First-principles data

r²SCAN+rVV10 gives an inhibitor layer of 1-octanethiol (bound by OctSH + OH* → C8H17S* + H2O) on a-HfO₂ with an OH site density of 6.7 sites/nm² (1.19 nm² cell) (remark: this method missed its lab check on layers' densities and losses; one patch of a glass that a learned potential made; the full layer is unfavourable at 200 °C and 100 Pa) a saturation packing density, limited by available sites or by a loss of over 0.7 eV in energy gain relative to the first molecule of 4.2 molecules per nm².

r²SCAN+rVV10 predicts that Mo(CO)6 adsorbed on a full inhibitor layer of (dimethylamino)dimethyl(octyl)silane (bound by SiMe2(nOct)(NMe2) → SiC12H28N* + ½ H2; 1.1 per nm²), less one molecule per cell, on bare TiN(100) (1.78 nm² cell) (remark: its electronic state is in doubt) has a nearest-neighbor distance from the molecule's O to surface Ti of 2.12 Å, a nearest-neighbor distance from the molecule's C to surface Ti of 2.11 Å, a z(Mo, precursor) − z(top heavy atom, undisturbed layer) of -1.5 Å and a Q_Bader(adsorbate) of -1.43 e.